formula  space group  case  method  remark  result
intermetallic Pt2AgGa  #123  -  r2SCAN meta-GGA  -  volume 15.4 Å³/atom
SnB2TiO6  #148  biaxial ε∥ = +0.8%, (11-20) plane  GGA-PBEsol  without LO-TO splitting  top optical phonon 1205 cm-1
tin lead silicide (Sn2Pb3Si3)  #35  biaxial ε∥ = +0.5%, (001) plane  r2SCAN meta-GGA  without LO-TO splitting  top optical phonon 364 cm-1
lanthanum ruthenium antimonide (La3RuSb)  #221  -  MACE-MPA-0 (machine-learned potential)  -  volume 31.9 Å³/atom
Ti2W2CN  #119  -  SevenNet-l3i5 (machine-learned potential)  -  lowest optical phonon at the zone centre (negative if imaginary) 98.97 cm⁻¹
titanium platinum silicide (Ti2PtSi2)  #71  -  GGA-PBEsol  -  bulk modulus 179 GPa
Al2NP  #160  under 10 GPa pressure  GGA-PBEsol  -  volume 13.8 Å³/atom
copper zinc germanide (Cu6ZnGe)  #187  -  GGA-PBEsol  -  volume 12.0 Å³/atom
indium aluminum phosphide (InAlP2)  #160  biaxial ε∥ = +1%, (11-20) plane  r2SCAN meta-GGA  -  lattice constant a 4.045 Å; lattice constant c 39.92 Å; density 3.619 g/cm³; mean distance to the nearest neighbour 2.438 Å; shortest distance from Al to its first shell of neighbours 2.371 Å; longest distance from Al to its first shell of neighbours 2.452 Å
potassium indium selenide (KInSe2)  #164  -  r²SCAN+D3(BJ)  without LO-TO splitting  top optical phonon 201 cm-1
hafnium vanadium carbide (HfV2C)  #65  -  DFT-LDA  -  density of states within about 0.2 eV of the Fermi level 0.774 states/eV per atom; mean Fermi velocity 2.670 10⁵ m/s
LaAgCdAs2  P3m1  on the lattice of LaAgCdP2  GGA-PBEsol  doubtful  mean electronic relative permittivity 18.66; long-wavelength refractive index (mean over directions) 4.320